{"formula": "bare (110) face of molybdenum", "case": "full inhibitor layer of 1-hexene (bound by BuCHCH2 → BuCHCH2*), supercell area 1.54 nm², surface density 3.3 molecules per nm²", "xc": "rev-vdW-DF2//r2SCAN+rVV10", "remark": "r2SCAN+rVV10 missed its lab check on layers' densities and losses; another form of the layer is likelier", "average reaction energy per molecule [eV]": -1.90}
{"formula": "hydroxylated wurtzite ZnO(0001) (5.6 bridging OH/nm²)", "case": "reaction O-H* + HfCl4 → O-HfCl3* + HCl at a full inhibitor layer of (dimethylamino)trimethylsilane (bound by SiMe3(NMe2) + H* → SiC3H9* + C2H7N; 2.8 per nm²), cell footprint 1.44 nm²", "xc": "rev-vdW-DF2//r2SCAN+rVV10", "remark": "not checked against measurements; a surface atom is drawn up, over an unknown barrier; from a constrained structure, not a true saddle; other bonds change too; the polar slab has an unscreened field; the top may be a constrained point on the way into the layer", "ΔE‡ relative to the separated reactants [eV]": 0.44, "inhibitor-induced shift in transition-state energy (inhibited minus uninhibited surface, each at its best site) [eV]": 2.85}
{"formula": "bare (0001) face of ruthenium", "case": "reaction Ru(tmm)(CO)3 → C7H5O3Ru* + H* (by C-H scission; Ru(tmm)(CO)3 = tricarbonyl(trimethylenemethane)ruthenium) at a full inhibitor layer of octylphosphonic acid (bound by OctPO3H2 → PC8H18O3* + ½ H2; 5.7 per nm²), cell footprint 1.57 nm²", "xc": "rev-vdW-DF2//r2SCAN+rVV10", "remark": "not checked against measurements; an inhibitor lifts off the surface, over an unknown barrier; from a constrained structure, not a true saddle; includes a rearrangement of the surface; the inhibitors move aside, over an unknown barrier", "ΔE‡ relative to the separated reactants [eV]": 8.38, "barrier height measured from the adsorbed state [eV]": 8.68, "inhibitor-induced shift in transition-state energy (inhibited minus uninhibited surface, each at its best site) [eV]": 11.42}
{"formula": "bare TiN(100) against amorphous HfO2 terminated by 6.7 OH per nm²", "case": "initial uptake of diethylzinc with no inhibitor, precursor partial pressure 10 Pa", "xc": "transition-state theory on r2SCAN+rVV10 (no better than guessing on published processes)", "remark": "this method missed its lab check on sticking probabilities; first steps on ideal surfaces, not a film's selectivity; one patch of a glass that a learned potential made; the limits are for a further step that takes 1 s or no time; this approach missed its lab check on selectivity; uptake on TiN(100) may be too high", "lower bound of log10 of the TiN(100)-to-HfO2 uptake-rate ratio at 150 °C": -9.8, "lower bound of log10 of the TiN(100)-to-HfO2 uptake-rate ratio at 250 °C": -8.1, "lower bound of log10 of the TiN(100)-to-HfO2 uptake-rate ratio at 350 °C": -6.7, "upper limit of log10 of the uptake rate on TiN(100) over that on HfO2 at 150 °C": 0.2, "upper limit of log10 of the uptake rate on TiN(100) over that on HfO2 at 250 °C": -4.2, "upper limit of log10 of the uptake rate on TiN(100) over that on HfO2 at 350 °C": -3.3}